Simulation summary

Formula & Symmetry & Case & Theory & Work function [eV] \\
\hline
La5Ge4 & Pnma & (001) surface & r2SCAN+rVV10 & 2.50 \\
orthorhombic Ga₄Pt₂Na (201) surface & Pnma & - & DFT-r2SCAN & 3.71 \\
monoclinic PtNiLa₃ (100) surface & P2₁/m & spin polarisation off & DFT-r2SCAN & 2.67 \\
tetragonal PtCo₁₄ (101) surface & P4₂/mnm & - & DFT-r2SCAN & 4.40 \\
tetragonal Zr₂Hf₃Si₄ (102) surface & P4₁2₁2 & - & DFT-r2SCAN & 3.92 \\
tetragonal In₂Ca₂Sr₂N (103) surface & I4₁/amd & - & DFT-r2SCAN & 2.66 \\
Nb2GeC MAX phase & P63/mmc & (10-12) surface & DFT-r2SCAN & 3.65 \\
tetragonal GaAu₅Ag (113) surface & P4/mmm & - & DFT-r2SCAN & 4.85 \\